First-principles data

PBEsol on r²SCAN+rVV10 geometries gives Mn_Ti–V_O at the 180° (100) DW in t-BaTiO3 (with a and b clamped to SrTiO3, charge 0, defect at (0.5, 0.5, 0.5) and (0.5, 0.5, 0) of the non-polar parent's cell, one defect per 65 Å² of wall, wall moving held flat) (remark: not checked against measurements) an energy barrier for moving the defect-free domain wall over the same wall area of 0.335 eV. LDA on r²SCAN+rVV10 geometries predicts that Ta substituting for Hf paired with N substituting for O at the 180° DW on (100) in polar o-HfO2 (Pca21) (with the tetragonal pattern reversed and the polar layers in register, charge 0, defect at (0, 0, 0) and (0.25, -0.25, 0.25) of the non-polar parent's cell, 3-fold O site, one defect per 51 Å² of wall, wall moving with oxygen crossing the cation plane) (remark: not checked against measurements) has an energy barrier for moving the defect-free domain wall over the same wall area of 0.124 eV. PBEsol on r²SCAN+rVV10 geometries gives N in place of O at the 180° domain wall on (21-30) in wurtzite ZnO (an IDB* with a kink every 2½ cells, whose step moves those kinks, charge -1, one defect per 89 Å² of wall) (remark: not checked against measurements) an energy barrier for moving the defect-free domain wall over the same wall area of 0.482 eV. LDA on r²SCAN+rVV10 geometries gives B on the Zn site at the 180° domain boundary on the (21-30) plane in wurtzite ZnO (IDB*-type boundary kinked every 2½ cells, advancing by displacement of its kinks, defect in the +1 charge state, 89 Å² of wall per defect) (remark: not checked against measurements) an energy barrier for moving the defect-free domain wall over the same wall area of 0.524 eV. LDA on r²SCAN+rVV10 geometries gives the Al_Hf–V_O complex at the head-to-tail 90° (011) domain wall in orthorhombic Pca21 HfO2 (a twin that exchanges b and c, by the operation (a,c,b), charge +1, defect at (0.5, 0, 0.5) and (0.25, -0.25, 0.75) of the non-polar parent's cell, 3-fold O site, one defect per 74 Å² of wall, wall moving with oxygen staying in its cation tetrahedron) (remark: not checked against measurements) an energy barrier for moving the defect-free domain wall over the same wall area of 0.088 eV. LDA on r²SCAN+rVV10 geometries predicts that Pb substituting for Ba at the 180° domain wall on (100) in tetragonal BaTiO3 (with a and b clamped to SrTiO3, charge 0, defect at (0, 0, 0) of the non-polar parent's cell, one defect per 65 Å² of wall, wall moving held flat) (remark: not checked against measurements; may not be converged with the cell's length) has an energy barrier for moving the defect-free domain wall over the same wall area of 0.378 eV. PBEsol on r²SCAN+rVV10 geometries predicts that Si in place of Ga at the 180° domain wall on (11-20) in wurtzite GaN (the armchair inversion boundary, charge +1, one defect per 114 Å² of wall, wall moving held flat) (remark: not checked against measurements) has an energy barrier for moving the defect-free domain wall over the same wall area of 2.176 eV.